Computed values

Mg_In with added H near the a-Al$_{2}$O$_{3}$/a-In$_{3}$GaZn$_{2}$O$_{8}$ interface, 2.4 Å into the a-In$_{3}$GaZn$_{2}$O$_{8}$ from interface 1
functional: hybrid DFT (HSE06)
remark: one site in one model; not checked against measurements
hydrogen binding energy (positive when bound, relative to the free atom) for a charge-conserving reaction at q = 0: 5.24 eV
H binding energy with E$_{F}$ at the conduction band edge of a-In$_{3}$GaZn$_{2}$O$_{8}$ (free-atom reference, positive = bound): 3.91 eV

glassy In$_{2}$O$_{3}$, O atom (bonded to 3 In at 2.09 to 2.24 Å), sample 3, generated by quenching, no defect introduced
functional: r2SCAN with semicore states
remark: such values missed their lab check; a learned potential made the glass; the sign means little, as η is near 1
oxygen-17 quadrupolar coupling C_Q: -4.49 MHz

amorphous oxide with a metal composition of In:Ga:Zn = 4:1:1, O atom (neighbours Ga at 1.87 Å (which has 5 O), In at 2.08 Å (6 O), In at 2.14 Å (5 O); 2.56 Å from the defect) at an O vacancy (charge 0; the missing O was bonded to 3 In and 1 Zn; nearest metals In at 1.7 Å, In at 2.1 Å, Zn at 2.3 Å, In at 2.4 Å and Zn at 3.3 Å)
functional: DFT (r2SCAN)
remark: such values missed their lab check; a learned potential made the glass; it may ionize in a larger cell
oxygen-17 quadrupolar coupling C_Q: 4.74 MHz
EFG asymmetry parameter η: 0.77

the gas-phase reaction Hf(NMe2)4(NCMe) → Hf(NMe2)4 + MeCN, NCMe: acetonitrile
functional: ωB97M(2)//PBE0-D3(BJ)
remark: not checked against measurements
DH_298 (bond dissociation enthalpy): 29.0 kJ/mol

clean adatom-covered Ge(111)-(2×2) surface, reaction SiH2Cl2(g) → SiHCl2* + H* (dissociative adsorption; SiHCl2 goes to the Ge rest atom and H to the Ge adatom) at an adatom and the nearest rest atom (bare Ge and bare Ge), lateral cell area of 1.66 nm²
functional: r2SCAN+rVV10
zero-point vibrational contribution to the activation energy out of the adsorbed precursor state: -0.04 eV
ZPE contribution to the saddle-point energy relative to the separated reactants: -0.03 eV
ZPE contribution to the adsorption energy of the precursor state before reaction: 0.01 eV
ZPE correction to the reaction energy, separated reactants → product: -0.03 eV

surface reaction CH$_{2}$CHC(ads) → CHCHC(ads) + H(ads) on ScSi(010) with mixed Sc/Si termination (c < a < b)
functional: optB88-vdW//rev-vdW-DF2
remark: the same calculation in rev-vdW-DF2 missed its lab check
E$_{a}$ from the adsorbed reactant: 0.85 eV

hydroxylated β-Ga$_{2}$O$_{3}$ substrate, (010) face, OH site density 5.8 nm^-2 (terminal) and 5.8 nm^-2 (bridging), reaction O-GaMe2* + H2O → O-GaMe(OH)* + CH4 (co-reactant's ligand exchange; following O-H* + GaMe3 → O-GaMe2* + CH4; the grafted Ga is bonded to one O and one OH of the surface), lateral cell area of 1.37 nm²
functional: HSE06-D3(BJ)//r2SCAN+rVV10
remark: r2SCAN+rVV10 missed its lab check on barriers
energy barrier measured from the adsorbed state: 0.95 eV
energy of the transition state above the separated reactants: 0.18 eV
E$_{b}$,rev referenced to the adsorbed products: 1.24 eV

RuLaSi$_{3}$ (#107), structure optimized with r2SCAN
functional: DFT (r2SCAN)
product of bulk resistivity and electron mean free path for current along a, with constant mean free path: 20.7 ×10⁻¹⁶ Ω m²
product of bulk resistivity and electron mean free path for current along c, with constant mean free path: 12.4 ×10⁻¹⁶ Ω m²
resistivity-mean free path product ρλ in the constant-λ approximation (from the orientationally averaged conductivity): 16.9 ×10⁻¹⁶ Ω m²